Computed values

Within RPBE//rev-vdW-DF2, the reaction IrO(CH2CHCHCH2)* → IrO* + CH2CHCHCH2* on Ir(111) is found to have a forward activation barrier from the adsorbed reactant of 0.57 eV.